Calculated properties

Q: What does r2SCAN give for tetragonal AlMn3Ti4 [P4/mmm]?
A: The electrons per atom (filled shells, Ti 3d) is 3.0, the band centre from the Fermi level (filled shells, Ti 3d) is -1.80 eV, the electrons per atom (filled shells, Mn 3d) is 5.9, the band centre from the Fermi level (filled shells, Mn 3d) is -1.76 eV, the electrons per atom (filled shells, Al 3p) is 2.6 and the band centre from the Fermi level (filled shells, Al 3p) is -2.88 eV.

Q: What does r2SCAN+rVV10 give for triclinic C13H16ClN3O2S [P-1]?
A: The electrons per atom (filled shells, N 2p) is 3.5, the band centre from the valence band top (filled shells, N 2p) is -5.66 eV, the electrons per atom (filled shells, S 3p) is 4.4, the band centre from the valence band top (filled shells, S 3p) is -1.39 eV, the electrons per atom (filled shells, Cl 3p) is 5.1 and the band centre from the valence band top (filled shells, Cl 3p) is -3.62 eV.

Q: What does r2SCAN give for Ca2AlTiSi2O9F [P1]?
A: The electrons per atom (filled shells, O 2p) is 5.1, the band centre from the valence band top (filled shells, O 2p) is -2.19 eV, the electrons per atom (filled shells, F 2p) is 5.7 and the band centre from the valence band top (filled shells, F 2p) is -4.37 eV.

Q: What does r2SCAN give for hexagonal GaPtHf [P-62c]?
A: The electrons per atom (filled shells, Hf 5d) is 2.9, the band centre from the Fermi level (filled shells, Hf 5d) is -3.00 eV, the electrons per atom (filled shells, Pt 5d) is 8.8, the band centre from the Fermi level (filled shells, Pt 5d) is -4.33 eV, the electrons per atom (filled shells, Ga 4s) is 1.1 and the band centre from the Fermi level (filled shells, Ga 4s) is -7.25 eV.

Task: estimate the r2SCAN result for tetragonal ZnNi12As3 [P4/mmm].
Answer: electrons per atom (filled shells, Ni 3d) 8.9, band centre from the Fermi level (filled shells, Ni 3d) -2.14 eV, electrons per atom (filled shells, Zn 3d) 10, band centre from the Fermi level (filled shells, Zn 3d) -7.37 eV, electrons per atom (filled shells, As 4s) 1.7 and band centre from the Fermi level (filled shells, As 4s) -12.81 eV

Q: What does r2SCAN+rVV10 give for tetragonal HgGeSb2 [I-42d]?
A: The electrons per atom (filled shells, Hg 5d) is 9.9, the band centre from the Fermi level (filled shells, Hg 5d) is -7.62 eV, the electrons per atom (filled shells, Ge 4s) is 1.4, the band centre from the Fermi level (filled shells, Ge 4s) is -9.55 eV, the electrons per atom (filled shells, Ge 4p) is 2.6 and the band centre from the Fermi level (filled shells, Ge 4p) is -4.31 eV.

Task: estimate the r2SCAN result for monoclinic ZnTiB2O6 [P21/c].
Answer: electrons per atom (filled shells, O 2p) 5.0 and band centre from the valence band top (filled shells, O 2p) -3.08 eV

Q: What does r2SCAN+rVV10 give for monoclinic Rb6TeI2Br2 [C2/m]?
A: The electrons per atom (filled shells, I 5p) is 5.7, the band centre from the valence band top (filled shells, I 5p) is -2.32 eV, the electrons per atom (filled shells, Br 4p) is 5.8 and the band centre from the valence band top (filled shells, Br 4p) is -2.85 eV.

Q: What does r2SCAN give for tetragonal Al2Ir2NiCrV2 [P-4m2]?
A: The electrons per atom (filled shells, V 3d) is 3.8, the band centre from the Fermi level (filled shells, V 3d) is -2.69 eV, the electrons per atom (filled shells, Cr 3d) is 5.3, the band centre from the Fermi level (filled shells, Cr 3d) is -2.11 eV, the electrons per atom (filled shells, Ni 3d) is 8.8 and the band centre from the Fermi level (filled shells, Ni 3d) is -2.54 eV.

Task: estimate the r2SCAN result for SrCa4O5 [C2/m].
Answer: electrons per atom (filled shells, O 2p) 5.4 and band centre from the valence band top (filled shells, O 2p) -1.00 eV

Task: estimate the r2SCAN+rVV10 result for trigonal SnCdMgCl6 [P-31c].
Answer: electrons per atom (filled shells, Cd 4d) 10, band centre from the valence band top (filled shells, Cd 4d) -7.56 eV, electrons per atom (filled shells, Sn 5s) 2.0, band centre from the valence band top (filled shells, Sn 5s) -4.43 eV, electrons per atom (filled shells, Sn 5p) 1.2 and electrons per atom (filled shells, Cl 3p) 5.6

Q: What does r2SCAN give for tetragonal Fe4VZr3 [P4/mmm]?
A: The electrons per atom (filled shells, Zr 4d) is 3.2, the band centre from the Fermi level (filled shells, Zr 4d) is -2.13 eV, the electrons per atom (filled shells, V 3d) is 3.9, the band centre from the Fermi level (filled shells, V 3d) is -2.13 eV, the electrons per atom (filled shells, Fe 3d) is 6.8 and the band centre from the Fermi level (filled shells, Fe 3d) is -2.14 eV.